Computed values

When a 2D sheet of scandium selenide (Sc2Se3) is calculated with DFT (r2SCAN), the IP is 6.7 eV.
We ran DFT (r2SCAN) on Nb2NiPtGe2 in P21/c (2 + 2 superlattice) and found that its near-Fermi-level density of states (DOS, window half-width ≈ 0.4 eV) is 0.551 states/eV per atom.
We ran PET-OMat-S+D3(BJ) (machine-learned potential) on Cs6TeSe5 in P31m, trigonal and found that its bulk modulus K is 13 GPa.
When LaCmBr3Cl3 in P-6, hexagonal (1/1 SL) is calculated with HSE06+BSE (remark: doubtful), the electron–hole binding energy of the lowest direct excitonic state is 0.965 eV, the photon energy of the first optically allowed exciton resonance is 4.254 eV and the BSE refractive index at 589 nm is 2.059.
We ran DFT (LDA) on tantalum iron phosphide (Ta4FeP) in P4/mcc, tetragonal and found that its near-Fermi-level density of states (DOS, window half-width ≈ 0.4 eV) is 0.851 states/eV per atom.
We ran DFT (PBEsol) on the Sc-Ru-Fe compound Sc3Ru2Fe in Cmmm, orthorhombic and found that its magnetization M is 0.3 μB per atom.
We ran optB86b-vdW on the V-Cr compound V5Cr in Cmmm, orthorhombic and found that its near-Fermi-level density of states (DOS, window half-width ≈ 0.4 eV) is 1.399 states/eV per atom.
When tantalum silicide (Ta2Si) in I4/mcm, tetragonal is calculated with HSE03, the average volume per atom is 16 Å3/atom.
When the Ta-Ga compound Ta3Ga in Cmcm, orthorhombic is calculated with DFT (r2SCAN), the formation enthalpy is -0.2 eV per atom.
When the Mo-Pt compound MoPt2 in I4/mmm, tetragonal is calculated with DFT (r2SCAN), the bulk modulus K is 271 GPa.
When the Zr-Ta-Fe-Co compound Zr2Ta2FeCo in P422, tetragonal (2/2 SL) is calculated with DFT (r2SCAN), the near-Fermi-level density of states (DOS, window half-width ≈ 0.4 eV) is 1.084 states/eV per atom.
When the Cu-Li compound Cu3Li in Pm-3m, cubic is calculated with DFT (LDA), the computed bandgap energy is 0.0 eV.